At the r2SCAN+rVV10 level, Cs3TlV2O6F2 (P-3m1, #164) shows a ρ of 4.83 g/cm3 and a cohesive energy of 4.92 eV atom⁻¹.
According to r2SCAN meta-GGA, YTa2Os3 (P4mm, #99) has a ρ of 16.25 g/cm3, an energy relative to the most stable decomposition products of 24 meV/atom, a cohesive energy of 7.75 eV atom⁻¹ and an electronic density of states at the Fermi level N(EF) of 0.53 per eV per atom.
According to r2SCAN meta-GGA, HfCoGe (Pnma, #62) has a ρ of 11.36 g/cm3, an energy relative to the most stable decomposition products of -75 meV/atom, a cohesive energy of 5.62 eV atom⁻¹ and an electronic density of states at the Fermi level N(EF) of 0.41 per eV per atom.
According to r2SCAN meta-GGA, PtTiF6 (R-3, #148) has a ρ of 5.42 g/cm3, an energy relative to the most stable decomposition products of 98 meV/atom and a cohesive energy of 4.57 eV atom⁻¹.